formula	space group	theory	heat of formation [eV/atom]
CaGe	Pnma, #62	r2SCAN	-0.75